| Formula | Symmetry | Functional | Remark | Result |
|---|---|---|---|---|
| rhombohedral BaCoS2O8 | R-3, no. 148 | DFT-r2SCAN | - | crystallographic density Dx 4.272 g cm⁻³; mean nearest-neighbour distance 1.645 angstrom; a 4.888 angstrom; lattice parameter c 21.89 angstrom; Co-site bond length averaged over the 6 nearest neighbours 2.090 angstrom |
| hexagonal RhCu7 | P-6m2, no. 187 | DFT-r2SCAN | - | crystallographic density Dx 8.719 g cm⁻³; mean nearest-neighbour distance 2.362 angstrom; a 4.067 angstrom; lattice parameter c 7.284 angstrom; Rh-site bond length averaged over the 11 nearest neighbours 2.537 angstrom |
| CrVTiN3 | P3m1 | DFT-PBEsol | not the ground state | crystallographic density Dx 6.125 g cm⁻³; mean nearest-neighbour distance 2.044 angstrom; a 2.935 angstrom; lattice parameter c 7.006 angstrom; Ti-site bond length averaged over the 6 nearest neighbours 2.084 angstrom |
| rhombohedral VSn2S6 | R-3, no. 148 | r2SCAN+rVV10 | - | crystallographic density Dx 4.136 g cm⁻³; mean nearest-neighbour distance 2.425 angstrom; a 6.232 angstrom; lattice parameter c 17.22 angstrom; V-site bond length averaged over the 6 nearest neighbours 2.384 angstrom |
| monoclinic Y2ScInN4 | C2, no. 5 | DFT-HSE06 | - | crystallographic density Dx 6.168 g cm⁻³; mean nearest-neighbour distance 2.323 angstrom; a 6.718 angstrom; length of lattice vector b 13.33 angstrom; lattice parameter c 5.801 angstrom; conventional unit-cell parameter β 125.3 ° |
| orthorhombic Sc4N | Cmce, no. 64 | DFT-r2SCAN | - | crystallographic density Dx 3.240 g cm⁻³; mean nearest-neighbour distance 2.232 angstrom; a 6.435 angstrom; length of lattice vector b 11.54 angstrom; lattice parameter c 5.352 angstrom; N-site bond length averaged over the 6 nearest neighbours 2.240 angstrom |
| orthorhombic C6H2Cl2N2O | P212121, no. 19 | r2SCAN+D3(BJ) | - | crystallographic density Dx 1.834 g cm⁻³; mean nearest-neighbour distance 1.316 angstrom; a 3.908 angstrom; length of lattice vector b 6.524 angstrom; lattice parameter c 26.84 angstrom; average first-shell bond length around the Cl site 1.710 angstrom |
| trigonal HgGeTeO6 | P312, no. 149 | DFT-r2SCAN | - | crystallographic density Dx 7.371 g cm⁻³; mean nearest-neighbour distance 1.961 angstrom; a 5.084 angstrom; lattice parameter c 5.000 angstrom; Hg-site bond length averaged over the 6 nearest neighbours 2.393 angstrom |